First-principles data

H interstitial in amorphous In-Ga-Zn-O (In:Ga:Zn = 3:2:1), 174-atom supercell, sample 1 / DD-PBE0 + transition-state theory with r2SCAN prefactors (remark: a learned potential made the glass; the activation energy is too high, to judge by measurements) / defect diffusivity at 100 °C in charge state +1, as log10(D in cm²/s) -16.7 / defect diffusivity at 200 °C in charge state +1, as log10(D in cm²/s) -13.6 / defect diffusivity at 300 °C in charge state +1, as log10(D in cm²/s) -11.6 / defect diffusivity at 400 °C in charge state +1, as log10(D in cm²/s) -10.2
a-Sn-Zn-O (Sn:Zn = 1:1) containing an H_i defect, 155-atom supercell, sample 2 / HSE06 (relaxed in HSE06) + transition-state theory with r2SCAN prefactors (remark: a learned potential made the glass; the activation energy is too high, to judge by measurements on In-Ga-Zn oxides) / defect diffusivity at 100 °C in charge state +1, as log10(D in cm²/s) -17.2 / defect diffusivity at 200 °C in charge state +1, as log10(D in cm²/s) -14.0 / defect diffusivity at 300 °C in charge state +1, as log10(D in cm²/s) -11.9 / defect diffusivity at 400 °C in charge state +1, as log10(D in cm²/s) -10.5
a-In-Ga-O (In:Ga = 1:5) containing an H_i defect, 180-atom supercell, sample 2 / HSE06 + transition-state theory with r2SCAN prefactors (remark: a learned potential made the glass; the activation energy is too high, to judge by measurements) / defect diffusivity at 100 °C in charge state +1, as log10(D in cm²/s) -18.9 / defect diffusivity at 200 °C in charge state +1, as log10(D in cm²/s) -15.3 / defect diffusivity at 300 °C in charge state +1, as log10(D in cm²/s) -12.9 / defect diffusivity at 400 °C in charge state +1, as log10(D in cm²/s) -11.2
interstitial hydrogen in amorphous InGaZnO₄ quenched at 3 K/ps, 168-atom supercell, sample 6 / r2SCAN + transition-state theory (remark: a learned potential made the glass; the activation energy is too high, to judge by measurements) / defect diffusivity at 100 °C in charge state +1, as log10(D in cm²/s) -18.6 / defect diffusivity at 200 °C in charge state +1, as log10(D in cm²/s) -14.9 / defect diffusivity at 300 °C in charge state +1, as log10(D in cm²/s) -12.6 / defect diffusivity at 400 °C in charge state +1, as log10(D in cm²/s) -10.9